Compound & Space group & System & Method & Remark & Result \\
\hline
the gas-phase reaction Nb(NtBu)(NEt2)3 + SiH4 → Nb(NtBu)H(NEt2)2 + SiH3(NEt2) & - & - & ωB97M(2)//PBE0-D3(BJ) & not checked against measurements & reaction enthalpy at 298 K 49.7 kJ/mol \\
WN & Pm-3m & Li on W's site & RPBE on r²SCAN geometries & not checked against measurements & solution energy (against bulk Li and bulk W) 1.39 eV \\